When tetragonal TiAlN2 (001) [rock salt (100)]/monoclinic BiS2 (10-1) is calculated with r²SCAN+rVV10 with HSE06 band edges (remark: this method failed a lab check: a barrier's change between two metals on one substrate), the hole barrier is 0.70 eV.